BaSrCu2Ga2 (P-3m1) / WC / DOS near EF (about ±0.2 eV) 0.935 states/eV per atom